Simulation summary

- near-interface oxygen vacancy in a-Al2O3/a-InGa3Zn2O8, layer: amorphous InGa3Zn2O8, distance from interface 1: 2.6 Å, bonded atoms: 1 Ga + 2 Zn: HSE06 (remark: one site in one model; the glass itself may hold the carrier; includes a wider rearrangement of the stack; not converged with the cell's size; a lower structure may be missing; this method missed its lab check) (+2/0) charge transition level above the a-InGa3Zn2O8 VBM 2.64 eV, energy from the +2/0 transition level up to the amorphous InGa3Zn2O8 CBM 0.22 eV, (+2/0) charge transition level above the a-Al2O3 VBM 2.40 eV, energy from the +2/0 transition level up to the amorphous Al2O3 CBM 3.04 eV